Computed values

At the PET-OMat-S (machine-learned potential) level, AlGa$_2$N$_3$ (space group Imm2) (8 GPa) shows a volume of 10.9 Å^3/atom.